[SevenNet-0 (machine-learned potential)] MgTi₃Ir₄ (R3̄m, No. 166): lowest zone-center optical phonon frequency (negative if imaginary) = 50.32 cm^-1
[DFT (r2SCAN)] Ti₃Ta₂NbGe₄ (Amm2, No. 38), biaxially strained by +1% in the (001) plane: density of states within about 0.2 eV of the Fermi energy = 0.342 states/eV per atom, ΔE vs. the undeformed cell = 2.883 meV per atom, average in-plane stress (tensile positive) = 3.020 GPa
[MACE-MPA-0 (machine-learned potential)] Sc₄Ga₃Ge (Pmm2, No. 25): Hill shear modulus = 45.97 GPa, VRH Young's modulus = 114.7 GPa, Poisson's ratio (Hill) = 0.247, polycrystalline longitudinal sound velocity = 5.325 km s⁻¹, speed of sound (shear waves, polycrystal) = 3.086 km s⁻¹, Debye temperature from elastic constants = 376.6 K
[hybrid DFT (HSE06)] Y₂FeAu (P4/mmm, No. 123), biaxially strained by +1.5% in the (001) plane: calculated electronic band gap = 0.00 eV
[EAM (force field)] Ti₃MoAl₂ (P3̄m1, No. 164): elastic constant C44 = 24.78 GPa, Poisson's ratio (Hill) = 0.365, polycrystalline longitudinal sound velocity = 5.611 km s⁻¹, speed of sound (shear waves, polycrystal) = 2.586 km s⁻¹, Debye temperature from elastic constants = 332.9 K
[SOGGA] NiF₃ (Pm3̄m, No. 221): elastic constant C44 = 31.11 GPa, Poisson's ratio (Hill) = 0.284, polycrystalline longitudinal sound velocity = 6.925 km s⁻¹, speed of sound (shear waves, polycrystal) = 3.801 km s⁻¹, Debye temperature from elastic constants = 543.0 K
[MACE-MPA-0 (machine-learned potential)] MoNi₇ (Fm3̄m, No. 225) (remark: without LO-TO splitting): ω_max(Γ) = 259 cm^-1
[hybrid DFT (HSE06)] Fe6IrAl (R-3m): ΔEf = -0.22 eV per atom
[hybrid DFT (HSE06)] GaSiSbN₄ (R3, No. 146): calculated minimum vertical band gap = 2.967 eV, directionally averaged hole effective mass (harmonic mean) = 1.454 mₑ
[DFT-PBEsol] Ru₂IrO₆ (P3̄m1, No. 164): elastic constant C33 = 448.4 GPa, elastic constant C44 = 147.2 GPa, Poisson's ratio (Hill) = 0.371, polycrystalline longitudinal sound velocity = 6.707 km s⁻¹, speed of sound (shear waves, polycrystal) = 3.034 km s⁻¹, Debye temperature from elastic constants = 484.1 K
[HSE12s] V₂Rh₂In (I4/mmm, No. 139), same cell size and shape as Ta₂Rh₂In: calculated electronic band gap = 0.00 eV
[BEEF-vdW] Ti₂Pt₃ (Cmcm, No. 63), same cell size and shape as Ti₂Ni₃: density of states within about 0.2 eV of the Fermi energy = 0.744 states/eV per atom